## monoclinic HfO2(001) on amorphous SiO2, Hf atom (bonded to 6 O at 2.07 to 2.37 Å; 2.0 Å from the defect's centre; 4.2 Å into the monoclinic HfO2 from the interface) at an O vacancy (charge -2; 5.9 Å into the monoclinic HfO2 from the interface) in a stack
r²SCAN ΔSCF on HSE06 geometries results
remark: atoms' shifts narrowly missed their lab check; one small model of the interface; the frozen core made Hf's shifts 21% too large in test molecules
Hf 4f core-level shift relative to the same atom in the defect-free structure: -2.21 eV